ωB97M-V//ωB97X-D3(BJ) run on the gas-phase dissociation TiF(OH)3⁺ → TiF(OH)2⁺ + OH (remark: not checked against measurements) finished: dissociation energy at 0 K = 1.57 eV
ωB97M-V//ωB97X-D3(BJ) run on the gas-phase dissociation C2H5⁺ → C2H4⁺ + H, parent molecule: ethyl radical (remark: not checked against measurements) finished: dissociation energy at 0 K = 3.77 eV
ωB97M-V//ωB97X-D3(BJ) run on the gas-phase dissociation HfF(NMe2)3⁺ → Hf(NMe2)3⁺ + F (remark: not checked against measurements) finished: dissociation energy at 0 K = 5.04 eV
ωB97M-V//ωB97X-D3(BJ) run on gas-phase dissociation CF2CFCF2⁻ → CF2=C=CF2⁻ + F, parent molecule: pentafluoroallyl radical (remark: not checked against measurements) finished: dissociation energy at 0 K = 3.60 eV
ωB97M-V//ωB97X-D3(BJ) run on the gas-phase dissociation Ge(GeH3)Cl3⁺ → GeCl3 + GeH3⁺ (remark: not checked against measurements) finished: dissociation energy at 0 K = 0.91 eV
ωB97M-V//ωB97X-D3(BJ) run on the gas-phase dissociation AlCl3(NH3)⁺ → AlCl2(NH3)⁺ + Cl (remark: not checked against measurements) finished: dissociation energy at 0 K = 1.15 eV
ωB97M-V//ωB97X-D3(BJ) run on the gas-phase dissociation Ta(CH2Ph)Cl4⁻ → TaCl4 + CH2Ph⁻ (remark: not checked against measurements) finished: dissociation energy at 0 K = 3.48 eV
ωB97M-V//ωB97X-D3(BJ) run on the gas-phase dissociation NiS⁺ → Ni + S⁺ (remark: not checked against measurements) finished: dissociation energy at 0 K = 5.16 eV
ωB97M-V//ωB97X-D3(BJ) run on gas-phase reaction OsOF2⁻ → OsOF⁻ + F (remark: not checked against measurements) finished: dissociation energy at 0 K = 4.42 eV
ωB97M-V//ωB97X-D3(BJ) run on reaction MnO3⁺(g, rearranged) → MnO2⁺(g) + O(g) (remark: not checked against measurements; unsure, as CCSD(T) disagrees; the double hybrid and the other functionals disagree; spin-contaminated; a ground state's spin is unsure) finished: dissociation energy at 0 K = 3.61 eV
ωB97M-V//ωB97X-D3(BJ) run on gas-phase reaction SnF3Br⁻ → SnF3⁻ + Br (remark: not checked against measurements) finished: dissociation energy at 0 K = 1.41 eV
ωB97M-V//ωB97X-D3(BJ) run on gas-phase dissociation IrCp(CO)(NH3)⁺ → IrCp(NH3) + CO⁺ (remark: not checked against measurements) finished: dissociation energy at 0 K = 10.90 eV